First-principles data

According to transition-state theory with Eckart tunneling on ωB97M-V//ωB97X-D3(BJ), the gas-phase protolysis Ni(CH2CHCH2)Cp + HCl → NiCpCl + CH3CHCH2 (remark: this method missed its lab check on rates; needs a change of spin, so may be far slower) has a log10 of the rate constant in cm³ molecule⁻¹ s⁻¹ (100 °C, triplet path, high-pressure limit) of -22.1, a log10 of the rate constant in cm³ molecule⁻¹ s⁻¹ (200 °C, triplet path, high-pressure limit) of -19.8, a log10 of the rate constant in cm³ molecule⁻¹ s⁻¹ (300 °C, triplet path, high-pressure limit) of -18.3 and a log10 of the rate constant in cm³ molecule⁻¹ s⁻¹ (400 °C, triplet path, high-pressure limit) of -17.3. At the LAK on r²SCAN geometries level, SnO₂ (space group P42/mnm) with 3.12% of the Sn atoms replaced by W (8.6×10²⁰ cm⁻³) (neutral dopants on a regular lattice, r2SCAN cell of the dopant-free crystal, SOC off) (remark: the same calculation in HSE06 missed its lab check; the Fermi level is uncertain) shows a Fermi level above the valence band edge of 3.304 eV and a rise of the absorption edge of 1.276 eV. According to ωB97M-V/C-PCM//B3LYP-D4, acid hydrolysis of the Si–N bond in the silicon nitride cluster model Si(OH)₃-NHSiH₃ by H₃O⁺ in aqueous solution (3 additional explicit H₂O, etchant at 1 mol L⁻¹, associative reaction path) (remark: this method missed its lab check; ωB97M-V's Si-N barriers are far below those from measured etch rates) has a Gibbs energy barrier at 25 °C (largest rise from the reactants or any minimum reached first) of 43.0 kJ/mol and a log10 of the Eyring rate per bond in s⁻¹ (25 °C, 1 mol/L of etchant) of 5.3. According to r2SCAN, tin-doped β-Ga₂O₃ (C2/m) at a doping level of 9.5×10²⁰ cm⁻³ (2.5% of the gallium sites) (r2SCAN cell dimensions of the dopant-free crystal, periodic neutral dopants on 6-coordinate sites with O ligands, spin-orbit effects excluded) (remark: not checked against measurements) has a Fermi level above the conduction band edge (undoped host with as many electrons in jellium) of 1.046 eV. At the r²SCAN-D4//ωB97X-D3(BJ) level, gaseous FeCl (name: iron monochloride) (remark: the quartet is spin-contaminated, so the true gap may differ much; a ground state's spin is unsure) shows an electronic energy of the quartet relative to the sextet of 0.13 eV. According to optB88-vdW//rev-vdW-DF2, SiClF₃* dissociation to SiF₃* + Cl* on the CoSi(100) surface exposing both Co and Si (remark: not checked against measurements) has a reaction energy (each species adsorbed separately) of -1.00 eV. At the PBE0-D3(BJ)//ωB97X-D3(BJ) level, the gas-phase reaction HfCpCl3 + cyclo[NHSiH2NHSiH2] → Hf(NHSiH2NHSiH2Cl)CpCl2 (second reactant: a molecular model of a silazane ring of two Si; surface modeled: silicon nitride) (remark: not checked against measurements; the new group bends back onto the metal, which a surface may not allow; a structure keeps a stray imaginary mode) shows a reaction enthalpy at 298 K of -82.6 kJ/mol. According to PBEsol, Si-site Mn in TiSi₂ (titanium silicide) (Fddd, No. 70) (a < b < c axis setting) has a local magnetic moment of the Mn defect atom along the cell's of 2.54 μB. According to r²SCAN+rVV10, an antiparallel bilayer of MoS2 in AbA CbC stacking (sites lettered from the bottom, anions in capitals) (remark: not checked against measurements) has a theoretical band gap of 1.35 eV. According to r²SCAN+rVV10, polar orthorhombic (Pca21) ZrO2 with Mg on 3.12% of the cation sites and compensating vacancies on 1.56% of the O sites ((111) film at +2% biaxial strain, one quasi-random Zr31MgO63 cell, uniform polarization reversal with oxygen crossing the cation planes, through Pbcm) has a mean travel of the anions relative to the cations of 0.768 Å and an effective charge of an anion over its travel of -2.00 e. At the HSE06 on r²SCAN geometries level, an O atom (bonded to 1 Ga and 3 Zn at 1.91 to 1.98 Å) in gallium zinc oxide (amorphous, 1 Ga per 1 Zn) (quenched sample no. 1, free of defects) (remark: such values missed their lab check; a learned potential made the glass) shows a quadrupole coupling C_Q of ¹⁷O of 1.85 MHz. At the PBEsol level, a rutile TiO₂ supercell (16 formula units) with 1 Be substituting for Ti and 2 F for O (space group P1, lowest-energy configuration sampled, fully relaxed at zero pressure, a ≤ b in the parent rutile frame) (remark: the same calculation in r2SCAN+rVV10 missed its lab check; the rutile cell is partly reconstructed; the rutile cell can't hold a distortion that may lower it; undoped rutile TiO2 comes out much too soft) shows a soft-mode frequency along a of 72 cm-1, a soft-mode frequency along b of 85 cm-1, a soft-mode frequency along c of 79 cm-1, a soft-mode share of the ionic permittivity along a of 0.27, a soft-mode share of the ionic permittivity along b of 0.28 and a soft-mode share of the ionic permittivity along c of 0.23. According to a collision-limit estimate on ωB97M(2)//PBE0-D3(BJ), the gas-phase reaction SnCl4(SMe2) → SnCl4 + Me2S (remark: not checked against measurements; at the collision or kT/h limit) has a log10 of an upper bound on the high-pressure rate constant in s⁻¹ (300 °C) of 13.1. According to ωB97M-V//ωB97X-D3(BJ), the dissociation of gas-phase PtO(OH)₂⁺ into Pt(OH)₂⁺ and O (remark: not checked against measurements; a ground state's spin is unsure) has a dissociation energy at 0 K of 3.00 eV. According to r2SCAN, fluorine substituting for oxygen in amorphous indium gallium zinc oxide (In:Ga:Zn = 5:1:3) (charge -1, as a fluoride ion, with two electrons trapped near it, with F bonded to Zn at 1.96 Å, In at 2.15 Å) (remark: a learned potential made the glass; in a larger cell the conduction band may take its electrons) has a highest harmonic wavenumber of the defect's atoms, with the host held of 425 cm-1 and a Bader charge of that F of -0.81 e. At the r2SCAN level, intermetallic HgTl (Pm3̄m, No. 221) (crystal structure from r2SCAN) shows a mean Fermi velocity of 12.4 ×10⁵ m/s. According to LAK on r²SCAN geometries, R3m InGaZnO₄ with 25% of the In atoms replaced by B (3.1×10²¹ cm⁻³) (crystalline, separate Ga and Zn layers, periodic dopants (q = 0, site sym. m), undoped r2SCAN cell, w/o SOC) (remark: not checked against measurements) has a theoretical band gap of the undoped host of 1.981 eV. According to rev-vdW-DF2, an ordered monolayer of the thiol C8H18S (R-SH → RS* + H*, R = octyl, H* on a surface anion) on bare α-Al₂O₃(0001) slab (packing density 2.56 molecules/nm², 1 per supercell) (remark: this kind of calculation missed its lab check; such tilts were far too large) has a tilt of the tails from the surface normal of 63 degrees. At the r2SCAN level, an O atom (bonded to 2 Ga and 1 Zn; 3.98 Å from the defect) at an O vacancy holding one H (charge -1; as H on metal; the missing O was bonded to 2 In and 1 Ga; nearest metals Ga at 1.8 Å, In at 2.2 Å, Zn at 2.7 Å, Ga at 3.0 Å and In at 3.2 Å) in amorphous InGaZnO4 of low density (4.75 g/cm³) (remark: not checked against measurements; a learned potential made the glass; it may ionize in a larger cell; metals trap two of the electrons, and in HSE06 such forms are almost never as stable as charge +1; without the cell's charged background, about 0.2 eV higher per unit of positive charge; with the core hole its sign may differ) shows an initial-state O 1s binding-energy shift (relative to its element's mean in the defect-free film) of 0.22 eV and an initial-state O 1s binding-energy shift (relative to the same atom without the defect) of 0.08 eV. At the HSE06 ΔSCF on r²SCAN+rVV10 geometries level, a C atom (bonded to H and 2 C, and to Si of the surface; one of 2 alike) of intact adsorbed benzotriazole on clean Si(100)-p(2×2) with buckled dimers (adsorbate coverage of 0.85 per nm²) (remark: its lab check passed, but had no case like this) shows a core-level C 1s binding energy (from the vacuum level of the adsorbate-free surface, calibrated to one measured line) of 289.94 eV. At the HSE06-D3//r²SCAN+rVV10 level, amorphous HfO₂ bearing 6.7 OH per nm², with adsorbed Br₂ (adsorbed without dissociation, 0.84/nm²) (remark: not checked against measurements; one small patch, and a learned potential made the glass) shows an adsorption energy (negative if bound) of -0.83 eV. At the a collision-limit estimate on ωB97M(2)//PBE0-D3(BJ) level, the gas-phase reaction B(GeH3)Cl2 → BCl2 + GeH3 (remark: not checked against measurements) shows a log10 of an upper bound on the high-pressure rate constant in s⁻¹ (200 °C) of -20.1, a log10 of an upper bound on the high-pressure rate constant in s⁻¹ (300 °C) of -13.5 and a log10 of an upper bound on the high-pressure rate constant in s⁻¹ (400 °C) of -8.9. At the r²SCAN with a full core hole level, an O atom (neighbours In at 2.06 Å (which has 5 O), In at 2.26 Å (6 O), In at 2.33 Å (6 O), In at 2.37 Å (6 O)) in amorphous form of In₂O₃ (defect-free quenched configuration #3, spectral broadening 1 eV, measured ZnO peak used as the energy calibration standard) (remark: not checked against measurements; a learned potential made the glass) shows a peak cross-section of the O K-edge absorption (1st of 3 peaks) of 1.05 Mb, a peak cross-section of the O K-edge absorption (2nd of 3 peaks) of 0.79 Mb and a peak cross-section of the O K-edge absorption (3rd of 3 peaks) of 0.36 Mb. At the rev-vdW-DF2 on r²SCAN+rVV10 geometries level, one Cs atom on free-standing monolayer 1H-MoSe2 with one Se vacancy in the upper face (remark: the same calculation in r2SCAN+rVV10 missed its lab check) shows a binding energy (at its deepest site, against the free atom, positive if bound) of 2.59 eV, an energy relative to the free atom (at the transition state for passing through) of 6.68 eV, an energy relative to an adatom on the pristine sheet (at its deepest site) of -1.12 eV and an energy relative to an adatom on the pristine sheet (at the transition state for passing through) of 8.15 eV.